r2SCAN gives orthorhombic LaRu2Al3 (Cmcm, #63) a magnitude of the Ru quadrupole coupling constant of 148 MHz and a highest ν_NQR(Ru) of 44.3 MHz.